DFT results

WSSe, neutral antisite Se on the S sublattice (SeS) in a sheet, -1% in-plane biaxial strain, 36-atom supercell, referenced to the pure elements
functional: DFT (LDA)
remark: doubtful: it includes the strain energy of another functional's geometry
E_f: 0.57 eV

monoclinic Sn2SSe2Te (Pm, monoclinic), isolated sheet, 2 ML
functional: PBEsol+D3(BJ)
remark: doubtful
electron work function: 5.33 eV

trigonal NbMoS2Se2 (P3m1, trigonal), Sb on the Mo site (SbMo), site fraction 1/4
functional: r2SCAN+D3(BJ)
substitution energy E_sub: 4.27 eV

orthorhombic GaTeCl (Pnnm, orthorhombic), isolated sheet, 1 monolayer
functional: PBE+D3
remark: doubtful: it includes the strain energy of another functional's geometry
formation enthalpy: -0.71 eV/atom

Cr23C6-type Ni23B6, Pt on the Ni site (PtNi) (next to 4 Ni), site fraction 1/23
functional: optB88-vdW
largest atomic spin magnetic moment: 0.407 μ_B

orthorhombic Sr2PdO3(0 1 0) (Immm, orthorhombic), 7.9 Å thick
functional: DFT (r2SCAN)
electron affinity χ: 3.02 eV

tetragonal SnSiTe (P4/nmm, tetragonal), Se on the Te site (SeTe), site fraction 1/8
functional: optB86b-vdW
remark: doubtful: it includes the strain energy of another functional's geometry
substitution energy E_sub: -0.37 eV

K4IrO4 (I4/m)
functional: MACE-MPA-0+D3(BJ) (machine-learned potential)
frequency of the lowest Γ-point optical mode (negative values denote imaginary frequencies): 107.5 cm^-1